At the r2SCAN level, the Ta-Au compound TaAu<sub>5</sub> in C2/m shows a d<sub>min</sub>(Au–first shell) of 2.822 angstrom and a maximum distance from Au to its first-shell neighbors of 3.184 angstrom.